## interstitial N at the Σ5 (310)[001] symmetric tilt grain boundary in θ-CuAl2, boundary loaded with 1.1 solute atoms per nm²
PBEsol results
remark: not checked against measurements; may include another fault beside the boundary
segregation energy from the same sort of site in bulk CuAl2 (negative if bound) (most stable site): -0.16 eV